Crystal, Symmetry, System, experiment, Method, Result
hexagonal As5 Pt7 Y6, #189, -, -, r2SCAN meta-GGA, volume 20.3 Å³ per atom
tetragonal Bi1 La1 O6 Ra2, #87, -, -, HSE06 hybrid DFT, volume 17.4 Å³ per atom
MnCr2I6, Pnnm, -, -, a test of r²SCAN+U+rVV10's magnetic order (no splitting calculated), mean altermagnetic splitting in HSE06 0.000 eV
hexagonal Ca1 Ni5, #191, -, "density 6.61 g/cm³ (CaCu5 type, calculated from lattice parameters)", DFT (PBE), density 6.67 g/cm³; energy above competing phases 1 meV/atom; cohesive energy 4.39 eV/atom; states at Fermi level 1.10 per eV per atom
tetragonal YC₂, #139, -, "density 4.528 g/cm³ (CaC2 type), cohesive energy 6.81 eV per atom (tetragonal, atomization energy from thermochemical data at 298 K)", r2SCAN meta-GGA, density 4.49 g/cm³; energy above competing phases 53 meV/atom; cohesive energy 6.81 eV/atom; states at Fermi level 0.25 per eV per atom
hexagonal Be1 Ni2 Si1, #194, -, -, r2SCAN meta-GGA, magnetic moment 0.00 μB per atom
rhombohedral As1 Te2 Ti3, #166, -, -, r²SCAN+rVV10, density 6.47 g/cm³; energy above competing phases 56 meV/atom; cohesive energy 4.69 eV/atom; states at Fermi level 0.57 per eV per atom
tetragonal Mg1 Pd5 Rh4 V2, #123, -, -, r2SCAN meta-GGA, shear modulus 100 GPa
hexagonal Fe2 Ge1, #191, -, -, r2SCAN meta-GGA, largest atomic moment 3.37 μB; magnetisation 0.00 T; size of the spin polarisation at Fermi level 0.0 %; lead of parallel spins over the best other order -21.7 meV per magnetic atom
monoclinic Cu1 Mo1 Se2, #8, -, -, r2SCAN meta-GGA, calculated band gap 0.48 eV
SrCeN2, Pmmm, -, -, HSE06 hybrid DFT, calculated least direct gap 0.98 eV
NaPbF3, R3c, compare: mixture, -, DFT-LDA, volume in LDA 14.80 Å³ per atom; formation energy in LDA -2.634 eV per atom
orthorhombic Al2 H1 La1 Ni1, #63, spin-unpolarized, -, r2SCAN meta-GGA, volume 15.9 Å³ per atom
hexagonal Ba1 F6 Hg1 Pb1, #174, -, -, DD-r²SCANH with spin-orbit coupling, calculated band gap 6.01 eV
rhombohedral Cu1 F6 K1, #148, -, -, r2SCAN meta-GGA, volume 13.4 Å³ per atom
tetragonal H4 N2 Ti2 V3, #139, -, -, DFT (PBE), density 5.12 g/cm³; energy above competing phases 36 meV/atom; cohesive energy 4.95 eV/atom; states at Fermi level 0.43 per eV per atom